ordered Sn1.25Ge0.25Si1.5N4 (P1, No. 1) by GGA-PBEsol → vt (polycrystal) 3.909 km/s, Debye temperature from elastic constants 551.6 K
ScNiPt3Au (R3m, No. 160) by GGA-PBEsol → vt (polycrystal) 2.321 km/s, Debye temperature from elastic constants 309.2 K
Co2NiPd11Sb2 (I4/mmm) by PET-OMat-S (machine-learned potential) → vt (polycrystal) 2.066 km/s, Debye temperature from elastic constants 279.1 K
Ag12In3Au (Fmm2, No. 42) by MACE-MPA-0 (machine-learned potential) → vt (polycrystal) 1.494 km/s, Debye temperature from elastic constants 188.5 K
BaPdSeS (P21/m) by GGA-PBEsol → vt (polycrystal) 1.688 km/s, Debye temperature from elastic constants 190.3 K
ordered Ag3PTe0.5S3.5 (Pm, No. 6) by PET-OMat-S (machine-learned potential) → vt (polycrystal) 1.673 km/s, Debye temperature from elastic constants 197.7 K
CdInGaGeN4 (I-4, No. 82) by r²SCAN → vt (polycrystal) 3.381 km/s, Debye temperature from elastic constants 475.1 K
Zr2VCoCu2 (C2/m, No. 12) by r²SCAN → vt (polycrystal) 2.827 km/s, Debye temperature from elastic constants 383.3 K
FeCo3Ga2 (P4/mmm) by GGA-PBEsol → vt (polycrystal) 3.062 km/s, Debye temperature from elastic constants 454.1 K
Ba2Sn3PbTe6 (Cm, No. 8) by PET-MAD-S 1.6 (machine-learned potential) → vt (polycrystal) 1.825 km/s, Debye temperature from elastic constants 182.1 K
Ca2Zn2AsPH2 (Cm, No. 8) by PET-OMat-S (machine-learned potential) → vt (polycrystal) 3.284 km/s, Debye temperature from elastic constants 415.7 K
ZrNbPd12Sb2 (I4/mmm, No. 139) by PET-MAD-S 1.6 (machine-learned potential) → vt (polycrystal) 2.140 km/s, Debye temperature from elastic constants 283.6 K
TiV3In2 (Amm2) by HSE → vt (polycrystal) 3.162 km/s, Debye temperature from elastic constants 413.3 K
Ru3Co2Rh3 (Pmm2, No. 25) by MACE-MPA-0 (machine-learned potential) → vt (polycrystal) 3.487 km/s, Debye temperature from elastic constants 488.0 K
MnFeCo2Ni6 (P2_1/m, No. 11) by PET-OMat-S (machine-learned potential) → vt (polycrystal) 3.129 km/s, Debye temperature from elastic constants 465.9 K
PdPtAg2O4 (P2/m) by GGA-PBEsol → vt (polycrystal) 1.963 km/s, Debye temperature from elastic constants 279.8 K
ordered LaAu2ZnAl0.5Ga0.5 (C222, No. 21) by MACE-MPA-0 (machine-learned potential) → vt (polycrystal) 1.192 km/s, Debye temperature from elastic constants 145.0 K
ordered Sr0.5Ca0.5PdGa2Si (C2, No. 5) by r²SCAN → vt (polycrystal) 2.546 km/s, Debye temperature from elastic constants 318.5 K
ordered Ta0.5Nb0.5As0.25P1.75 (P1, No. 1) by PET-OMat-S (machine-learned potential) → vt (polycrystal) 3.408 km/s, Debye temperature from elastic constants 442.4 K
Pd5Ag2Au (Cmmm, No. 65) by PET-MAD-S 1.6 (machine-learned potential) → vt (polycrystal) 1.838 km/s, Debye temperature from elastic constants 245.7 K
ordered Cs2Te0.5Se2.5 (Cm, No. 8) by PET-OMAD-S+D3(BJ) (machine-learned potential) → vt (polycrystal) 1.512 km/s, Debye temperature from elastic constants 155.6 K
TaNiPdAu (F222) by r²SCAN → vt (polycrystal) 2.040 km/s, Debye temperature from elastic constants 278.6 K
RbNbI4Cl2 (P-1, No. 2) by GGA-PBEsol → vt (polycrystal) 1.075 km/s, Debye temperature from elastic constants 109.2 K
Nb4Pd8TlInGa2 (Fmmm, No. 69) by PET-MAD-S 1.6 (machine-learned potential) → vt (polycrystal) 1.985 km/s, Debye temperature from elastic constants 262.0 K
Ba4LiCu2AgAs4 (Cm, No. 8) by PET-MAD-S 1.6 (machine-learned potential) → vt (polycrystal) 1.930 km/s, Debye temperature from elastic constants 205.2 K
Ta4VMo (I4/mmm, No. 139) by HSE → vt (polycrystal) 1.649 km/s, Debye temperature from elastic constants 217.4 K
Sc2Ti2Ni7Pd5 (I-42m, No. 121) by MACE-MPA-0 (machine-learned potential) → vt (polycrystal) 2.922 km/s, Debye temperature from elastic constants 405.6 K
CsHg2GaTe4 (I222, No. 23) by GGA-PBEsol → vt (polycrystal) 1.074 km/s, Debye temperature from elastic constants 106.7 K
Zr4Co5RhNi6 (Fmmm, No. 69) by PET-OMat-S (machine-learned potential) → vt (polycrystal) 3.088 km/s, Debye temperature from elastic constants 432.9 K
ZrTiV4N2 (Imma) by PET-OMat-S (machine-learned potential) → vt (polycrystal) 3.490 km/s, Debye temperature from elastic constants 501.4 K
Co7CuAg2 (Amm2) by EAM (force field) → vt (polycrystal) 2.204 km/s, Debye temperature from elastic constants 318.1 K
Co3PtNi2 (P3m1, No. 156) by GGA-PBEsol → vt (polycrystal) 3.175 km/s, Debye temperature from elastic constants 467.3 K